Calculated properties

formula	symmetry	case	functional	remark	result
Si–C bond cleavage by aqueous OH⁻ in the low-k organosilicate cluster model SiF3-CH3	-	4 further explicit waters, etchant at 1 mol/L, associative path	ωB97M-V/SMD//B3LYP-D4	this method missed its lab check; the change with temperature is unreliable	activation free energy at 80 °C (largest rise from the reactants or any earlier minimum) 137.0 kJ/mol; log10 of the Eyring rate constant per bond (s⁻¹) at 80 °C and 1 M etchant -7.4
Fe⁻ formation via the gas-phase ion-pair process Fe(C6H6) + e → Fe⁻ + C6H6⁺ + e	-	-	CCSD(T)//ωB97X-D3(BJ)	not checked against measurements; some of this molecule's thresholds have a large triples correction	thermochemical threshold Eth(0 K) 10.12 eV
non-crystalline In–Ga–Zn oxide with [In]:[Ga]:[Zn] = 2:1:1	-	In atom (bonded to 5 O; 3.61 Å from the defect) at an O vacancy (charge 0; the missing O was bonded to 4 In; nearest metals In at 1.7 Å, In at 1.9 Å, In at 2.4 Å, In at 2.7 Å and In at 3.6 Å)	LAK on r2SCAN geometries	such values missed their lab check, which had only other elements; a learned potential made the glass	C_Q (e²qQ/h) of ¹¹⁵In 161 MHz
alpha-quartz silicon(IV) oxide	-	fluorine–phosphorus defect pair (F_O–P_Si), charge -1, spin 1/2, about C1 symmetry, nucleus: Si with 3 O at 1.67 to 1.71 Å, 1 F at 1.69 Å and 1 P at 2.47 Å, 2.47 Å from the atom with the most spin	HSE06	this charge is never the stable one	spin-up minus spin-down electron count in the atom's Voronoi cell 0.254 electrons; s-orbital spin population in the atom's PAW sphere 0.056 electrons; l = 1 component of the spin population in the atom's PAW sphere 0.068 electrons; d-projected spin magnetization within the atom's PAW sphere 0.018 electrons
attack of OH⁻ on Si(CH2SiH3)(OH)2-CH2SiH3 (a cluster representing SiC or SiCO) with Si–C cleavage in water	-	3 further explicit waters, etchant at 1 mol/L, associative path	DLPNO-CCSD(T)/CBS//B3LYP-D4 plus ωB97M-V/SMD solvation	this method missed its lab check	activation free energy at 25 °C (largest rise from the reactants or any earlier minimum) 113.2 kJ/mol; log10 of the Eyring rate constant per bond (s⁻¹) at 25 °C and 1 M etchant -7.0
P21/c ZrO2 with 12.5% Y on the cation sublattice, 3.12% compensating vacancies on the O sublattice and sequential dopant filling of adjacent (010) cation planes (indexed in the polar cell)	-	stress-free, Zr28Y4O62 cell	PBEsol	-	mean static relative permittivity at constant strain 20.1; ε∞ (mean) 5.11; lowest eigenvalue of the clamped static dielectric tensor 17.3; intermediate principal component of the static permittivity tensor (clamped) 21.2; largest eigenvalue of the static dielectric tensor at fixed strain 21.9
wurtzite Al0.75Y0.25N(0001) film sandwiched between N-terminated NbN(111) electrodes under short-circuit conditions	-	8 cation planes thick, ordered alloy with zigzag chains of the rarer cation, rock-salt NbN strained to fit the film, abrupt single-domain model	r2SCAN+rVV10	not checked against measurements; the electrode is strained by up to 7.4%; an electrode reconstructed	out-of-plane polarization at the film center normalized to the bulk value 99 %
hydrogenated amorphous silicon carbonitride (SiCN:H) with 39% H (modelled as Si36N22C28H54)	-	reaction Si-C + HF → Si-F + H-C of one molecule with one Si-C bond, at one 1.85 Å bond picked as typical, with the attacked Si bonded to 1 H, 1 N and 2 C, and the leaving C to 1 H and 3 Si at angles of 106°, 110° and 116° to the bond	rev-vdW-DF2 on r2SCAN+rVV10 geometries	barely checked against measurements; the glass is a bond-switching model; probably about 0.2 eV too low, to judge by coupled cluster on molecules	energy of the transition state with respect to the separated reactants (free molecule and glass) 1.74 eV; activation barrier ΔE‡ referenced to the molecule's most stable precursor state at the bond 2.40 eV
reaction Mo(CH2CHCH2)Cp(CO)2(g) + 6 O3(g) → Mo(s) + 10 CO2(g) + 5 H2(g)	-	-	optB88-vdW//rev-vdW-DF2	this method missed its lab check, putting depositions too far uphill	E_elec(products) − E_elec(reactants) -44.61 eV; reaction free energy at 200 °C with each gas at 1 bar -49.88 eV; reaction free energy at 300 °C with each gas at 1 bar -50.86 eV; reaction free energy at 400 °C with each gas at 1 bar -51.84 eV
monoclinic (P21/c) ZrO2 with Ta on 12.5% of the cation sites and N on 6.25% of the anion sites	-	stress-free, one quasi-random Zr28Ta4O60N4 cell	LDA	not checked against measurements	ε∞ (mean) 5.67
a-Ga2O3	-	O atom (bonded to 3 Ga at 1.83 to 2.11 Å), defect-free, quenched sample 2	r2SCAN	such values missed their lab check; a learned potential made the glass	oxygen-17 quadrupolar coupling C_Q -3.98 MHz; electric field gradient asymmetry parameter 0.52
isolated Cu adatom at an Ti-alloyed close-packed step edge on Cu(100) (Ti in alternate edge sites)	-	-	transition-state theory on PBEsol	the same calculation in r2SCAN+rVV10 missed its lab check on barriers; the added element's arrangement is assumed	single-path rate of terrace migration by hopping at 25 °C 16 s⁻¹; single-path rate of terrace migration by hopping at 100 °C 3100 s⁻¹; single-path rate of terrace migration by hopping at 250 °C 1.2e+06 s⁻¹; single-path rate of terrace migration by hopping at 400 °C 3.4e+07 s⁻¹
α-aluminum(III) oxide	-	fluorine–hydrogen defect pair (F_O–H_i), charge -2, C1 symmetry	r2SCAN	-	shortest defect bond length d_H-Al from a single-k-point calculation in the 80-site supercell 1.541 Å; shortest defect bond length d_F-Al from a single-k-point calculation in the 80-site supercell 1.705 Å; total spin moment m_spin 0 Bohr magnetons
gaseous Zr(C14H14)Cl2 (C14H14 has SMILES c1c[cH-]c(C2CCC2c2ccc[cH-]2)c1)	-	from the crystal with space group P21/c, 4 formula units per primitive cell	rev-vdW-DF2	-	μ 5.30 D; average length of the Zr–Cl bonds 2.423 Å; average length of the Zr–C bonds 2.531 Å
nickel (Ni)	Fm-3m, No. 225	in shear on (001) along [100], other stresses relaxed	PBEsol	-	ρv² of the slowest elastic wave under 10.5% shear strain 13.2 GPa
gas-phase dissociative ionization e⁻ + SnF4(thf) → SnF3(thf) + F⁺ + 2 e⁻	-	thf: tetrahydrofuran	B2GP-PLYP-D3(BJ)//ωB97X-D3(BJ)	not checked against measurements	thermochemical threshold Eth(0 K) 22.15 eV
gaseous CF3CH2CHF2	-	name: 1,1,1,3,3-pentafluoropropane	ωB97M-V//ωB97X-D3(BJ)	not checked against measurements; the ion is at best metastable	adiabatic electron affinity EA_ad (anion undergoes rearrangement) -0.42 eV; anion VDE (rearranged anion structure) 2.04 eV
clean Ru(0001)	-	reaction RuO4 → RuO3* + O* at a full inhibitor layer of butanal (bound by butanal → C4H7O* + ½ H2; 3.8 per nm²), 1.57 nm² cell	r2SCAN+rVV10	not checked against measurements; the inhibitors move aside, over an unknown barrier; the top may be a constrained point on the way into the layer	TS energy relative to separated reactants -0.60 eV; ΔE‡ shift of the TS level by the inhibitor (inhibited − uninhibited, best site on each) 4.66 eV
non-crystalline In–Ga–Zn oxide with [In]:[Ga]:[Zn] = 1:2:1	-	H atom (neighbours Zn at 1.66 Å (which has 4 O), In at 1.81 Å (4 O); nearest O at 2.44 and 2.62 Å) at an O vacancy holding one H (charge -1; as H on metal; the missing O was bonded to 1 In, 1 Ga and 1 Zn; nearest metals In at 2.0 Å, Zn at 2.1 Å, Ga at 2.6 Å, Ga at 3.2 Å and Zn at 3.5 Å)	r2SCAN	such values missed their lab check, which had only other elements; a learned potential made the glass; metals trap two of the electrons, and in HSE06 such forms are almost never as stable as charge +1; includes a lasting rearrangement of the glass	NQCC C_Q for ²H 0.088 MHz; electric field gradient asymmetry parameter 0.09
clean W(110)	-	O atom (bonded to H and C, and to W of the surface) of intact adsorbed EtCOOH, coverage 0.88 per nm²	r2SCAN ΔSCF on r2SCAN+rVV10 geometries	not checked against measurements	core-level O 1s binding-energy shift (relative to O bonded to H and C in gaseous EtCOOH, after adding the adsorbate-free surface's work function) -1.79 eV; initial-state part of the O 1s shift (relative to O bonded to H and C in gaseous EtCOOH, after adding the adsorbate-free surface's work function) 1.49 eV; final-state (screening) part of the O 1s shift (relative to O bonded to H and C in gaseous EtCOOH, after adding the adsorbate-free surface's work function) -3.28 eV
gaseous ScH2(NH2)	-	name: amidodihydridoscandium	ωB97M-V//ωB97X-D3(BJ)	-	ΔE_relax (cation, neutral geometry → rearranged cation geometry) -2.96 eV; energy change of the anion on relaxation from the neutral geometry -0.17 eV
indium gallium zinc oxide (InGaZnO4)	P2/m, No. 10	silicon–vacancy defect pair (Si_Ga–V_Ga), Ga and Zn ordered in rows, charge -1, spin 1/2, about C1 symmetry, nucleus: O with 1 Ga at 1.89 Å and 1 Zn at 2.00 Å, with the most spin	r2SCAN on HSE06 geometries	this charge is never the stable one	¹⁷O CQ -10.3 MHz; spin-up minus spin-down electron count in the atom's Voronoi cell 0.658 electrons
diffusion of the Co vacancy along the coincidence interface of Si-terminated CoSi2(111) with Si-terminated 3C-SiC(111)	-	matched at 9:13 surface cells, rotated by 13.9°, SiC strained by 1.5% and 1.5%	r2SCAN	this method missed its lab check; an idealized interface	migration activation energy Ea,m parallel to [-101] 2.65 eV; migration activation energy Ea,m parallel to [1-21] 2.65 eV; excess migration barrier over bulk for the easiest direction 0.03 eV; migration barrier in the easiest direction minus the bulk's, plus the segregation energy -0.85 eV
SiCl2F* on Si-terminated CoSi2(111)	-	-	rev-vdW-DF2	-	total net Bader charge summed over the adsorbate atoms -0.19 e; ΔΦ upon adsorption (1 adsorbate per 1.12 nm²) 0.56 eV; largest harmonic frequency of the adsorbed species 799 cm⁻¹
non-crystalline In–Ga–Zn oxide with [In]:[Ga]:[Zn] = 3:1:2	-	In atom (bonded to 5 O; 3.91 Å from the defect) at interstitial H (charge +1; as a hydroxyl; nearest metals Zn at 2.5 Å, In at 2.5 Å, Zn at 2.7 Å, In at 2.8 Å and Ga at 3.5 Å)	HSE06 on r2SCAN geometries	such values missed their lab check, which had only other elements; a learned potential made the glass; includes a lasting rearrangement of the glass	C_Q (e²qQ/h) of ¹¹⁵In 175 MHz
S substituting for Ni at the Σ5 (310)[001] symmetric tilt grain boundary in fluorite NiSi2	-	one solute atom per 0.92 nm²	r2SCAN	not checked against measurements; the fracture surfaces are metastable; the cut leaves faces that lie above the crystal's plain ones	Rice-Wang change in work of separation per solute atom, solute at its most stable site on either fracture surface (negative if embrittling) -2.61 eV; work of separation with solute minus that without, per area (solute at the most stable site of either fracture surface) -0.46 J m-2; energy to transfer the solute from a substitutional site in bulk NiSi2 to its most stable site on either fracture surface -5.23 eV
rutile titanium(IV) oxide	P42/mnm, No. 136	fluorine replacing oxygen (F_O), charge 0, spin 1/2, about Cs symmetry, nucleus: Ti with 5 O at 1.98 to 2.04 Å and 1 F at 2.08 Å, with the most spin	DD-PBE0 on HSE06 geometries	-	spin-up minus spin-down electron count in the atom's Voronoi cell 0.653 electrons
the (33-64) twin boundary in WC-type TaN	-	-	r2SCAN	a lower structure may exist	shortest N-N distance 2.70 Å; minimum interatomic distance between N and Ta 2.02 Å; shortest Ta-Ta distance 2.83 Å
hydroxylated wurtzite ZnO(0001), with 5.6 bridging OH per nm²	-	reaction O-H* + ZrCl4 → O-ZrCl3* + HCl (first ligand exchange), 1.08 nm² cell	r2SCAN+rVV10	the polar slab has an unscreened field	d(Zr-O) of the new bond, product 1.83 Å
gaseous TiF3(OH2)	-	name: aquatrifluorotitanium	ωB97M-V//ωB97X-D3(BJ)	not checked against measurements; a ground state's spin is unsure	AEA (anion consists of loosely bound fragments) 0.72 eV
neutral Ni atom interacting with a neutral Bi atom in vacuum	-	lowest electronic state found, relative to the separate atoms	scalar-relativistic PBE0	not checked against measurements	interaction energy ΔE_int at 0.8 Å 503.7 eV; interaction energy ΔE_int at 0.9 Å 311.2 eV
HfO2:Co (6.25 cat%) in the monoclinic P21/c phase with compensating V_O on 3.12% of sites	-	stress-free, one quasi-random Hf30Co2O62 cell	HSE06 on r2SCAN+rVV10 geometries	not checked against measurements	energy relative to the polar o-phase (Pca2_1) -74.1 meV per formula unit